DFT results

Formula & Symmetry & Case & Method & Remark & Result \\
\hline
LaYAl$_{2}$O$_{6}$ & R32, rhombohedral & +2.4% [11-20] uniaxial strain & r²SCAN & doubtful: the cells may differ in a second way, such as a distortion that only some of them made, so their differences needn't come from the stated change & directional harmonic mean hole mass ⟨1/m$_{h}$*⟩⁻¹ 1.094 mₑ; ΔE vs. the undeformed cell 5.329 meV per atom \\
ordered Mg$_{0.5}$Zn$_{0.5}$O & Pm, monoclinic & -1% isotropic strain within the (010) plane & GLLB-SC & - & directional harmonic mean hole mass ⟨1/m$_{h}$*⟩⁻¹ 1.143 mₑ \\